Simulation summary

We ran DFT (r2SCAN) on oxygen trapped by the niobium vacancy in columbium carbide (Fm-3m) (5-fold Nb-coordinated O, matrix C moved away from the lattice positions) and found that its partial charge on oxygen from Bader analysis is -1.35 e and its Bader atomic volume of oxygen is 11.5 Å^3.
We ran RPBE//rev-vdW-DF2 on the reaction CH3N* → CH2N* + H* on Si/Ti-terminated Ti5Si3(0001) (remark: not checked against measurements; the program warned about an electronic state) and found that its ΔE of reaction with adsorbates at infinite separation is -0.57 eV.